When the reaction Cu(dmap)2* → Cu(dmap)* + dmap* on Al-terminated θ-CuAl2(001) precovered with 5.5 C2H5 per nm² (1.83 nm² cell, dmap: 1-dimethylamino-2-propoxide) is calculated with rev-vdW-DF2 (remark: this method missed its lab check on clean surfaces' barriers; the surface itself rearranges; the layer rearranges into a higher form than its reference, and a lower one may exist; the clean surface was searched harder than the layer; the clean surface's value is doubtful), the transition-state destabilization relative to the clean surface, both energies referenced to the gas (positive = less stable) is 4.22 eV. When the surface step Ir(PF₃)* → Ir* + PF₃* on the Si-terminated (011) facet of IrSi (axis convention b < a < c) at 16.5 Si/nm² precoverage (1.57 nm² cell) is calculated with r2SCAN+rVV10//rev-vdW-DF2 (remark: the same calculation in rev-vdW-DF2 missed its lab check on clean surfaces' barriers; the surface itself rearranges; only an estimate, as no saddle converged; it binds differently on the clean surface), the transition-state destabilization relative to the clean surface, both energies referenced to the gas (positive = less stable) is -1.72 eV. When SiH₃N(CH₃)₂* → SiH₂N(CH₃)₂* + H* on Ni/Si-terminated NiSi(111) with 2.6 preadsorbed PF₃ per nm² (1.16 nm² cell) is calculated with RPBE//rev-vdW-DF2 (remark: the saddle has no imaginary mode on a rigid slab; the layer rearranges into a higher form than its reference, and a lower one may exist; it binds differently on the clean surface; the clean surface's value is doubtful), the transition-state destabilization relative to the clean surface, both energies referenced to the gas (positive = less stable) is 0.98 eV. When H loss from Si₂H₆* to give SiH₃SiH₂* and H* on the Si-terminated (110) facet of Mo₃Si already carrying 7.4 Br adatoms per nm² (1.35 nm² cell) is calculated with rev-vdW-DF2 (remark: this method missed its lab check on clean surfaces' barriers; the layer rearranges into a higher form than its reference, and a lower one may exist; it binds differently on the clean surface), the transition-state destabilization relative to the clean surface, both energies referenced to the gas (positive = less stable) is 1.99 eV. When the reaction Mo(CO)6* → Mo(CO)5* + CO* on Mo(321) precovered with 10.8 O per nm² (1.67 nm² cell) is calculated with RPBE//rev-vdW-DF2 (remark: the layer rearranges into a higher form than its reference, and a lower one may exist; the clean surface was searched harder than the layer; it binds differently on the clean surface), the transition-state destabilization relative to the clean surface, both energies referenced to the gas (positive = less stable) is 5.27 eV. When SiH₃N(CH₃)₂* → SiH₂N(CH₃)₂* + H* on tetragonal WSi₂(112), Si-terminated, 4.8 CH₃ nm⁻² precoverage (1.24 nm² cell) is calculated with rev-vdW-DF2 (remark: this method missed its lab check on clean surfaces' barriers; the surface itself rearranges; it binds differently on the clean surface), the transition-state destabilization relative to the clean surface, both energies referenced to the gas (positive = less stable) is 2.04 eV. We ran RPBE//rev-vdW-DF2 on the reaction Ti(N(CH3)2)3(Cp)* → Ti(cyclo[CCHCHCHCH])(N(CH3)2)3* + H* on Si-terminated C54-TiSi2(111) precovered with 8.8 Cl per nm² (1.82 nm² cell) (remark: the surface itself rearranges; counts from the reactant's rearranged layer; the top may be too high, as its layer is in a higher form than the reactant's; may include a further rebuilding of the surface; the clean surface was searched harder than the layer; it binds differently on the clean surface) and found that its transition-state destabilization relative to the clean surface, both energies referenced to the gas (positive = less stable) is 2.01 eV. We ran rev-vdW-DF2 on the reaction N2H4* + Cl* → NH2NH* + HCl* on Ir(111) precovered with 7.8 Cl per nm² (1.03 nm² cell) (remark: this method missed its lab check on clean surfaces' barriers; the barrier may be too high, as the path starts above the reactants' lowest state; the layer rearranges into a higher form than its reference, and a lower one may exist; the search may have missed a lower arrangement of the layer; it binds differently on the clean surface) and found that its transition-state destabilization relative to the clean surface, both energies referenced to the gas (positive = less stable) is 0.33 eV. We ran RPBE//rev-vdW-DF2 on the reaction Co(iPr-dad)2* → Co(CH3CH(CH3)NCHCNCH(CH3)CH3)(iPr-dad)* + H* on Co/Si-terminated CoSi(100) precovered with 3.8 I per nm² (1.56 nm² cell, iPr-dad: 1,4-diisopropyl-1,4-diazabutadiene) (remark: the search may have missed a lower arrangement of the layer; it binds differently on the clean surface) and found that its transition-state destabilization relative to the clean surface, both energies referenced to the gas (positive = less stable) is 0.87 eV. When the reaction Sc(acac)3* → Sc(CH3C(O)CHC(CH2)O)(acac)2* + H* on Al/Sc-terminated Al3Sc(111) precovered with 15.3 Al per nm² (2.03 nm² cell, acac: acetylacetonate) is calculated with RPBE//rev-vdW-DF2 (remark: the surface itself rearranges; the layer rearranges into a higher form than its reference, and a lower one may exist; it binds differently on the clean surface), the transition-state destabilization relative to the clean surface, both energies referenced to the gas (positive = less stable) is 0.08 eV. We ran optB88-vdW//rev-vdW-DF2 on the reaction AlI3* → AlI2* + I* on Al-terminated γ-TiAl(110) precovered with 17.5 Al per nm² (1.37 nm² cell) (remark: the same calculation in rev-vdW-DF2 missed its lab check on clean surfaces' barriers; the clean surface's value is doubtful) and found that its transition-state destabilization relative to the clean surface, both energies referenced to the gas (positive = less stable) is 0.60 eV. When the reaction NiCp(NO)* → Ni(Cp)* + NO* on Al/Ni-terminated NiAl(110) precovered with 3.0 (Cp) per nm² (1.64 nm² cell) is calculated with rev-vdW-DF2 (remark: this method missed its lab check on clean surfaces' barriers; the clean surface's cell may differ in width), the transition-state destabilization relative to the clean surface, both energies referenced to the gas (positive = less stable) is 0.84 eV.